With rev-vdW-DF2//r2SCAN+rVV10, we obtain for the reaction NH3(g) → NH2* + H* (dissociative adsorption) at the two atoms of one dimer (bare Ge and bare Ge) on clean Si(001)-(2×1) surface (surface cell area 2.36 nm²) (remark: not checked against measurements; the adsorbed state is at another site) a binding energy before reaction (negative if bound) of -1.43 eV.